DFT results

formula  space group  system  theory  DOS within ~0.4 eV of EF [states/eV per atom]
tetragonal In6 Pt1  P4/mmm  neutral In monovacancy (V_In) (site 1 of 3), 28-atom supercell  r2SCAN  0.442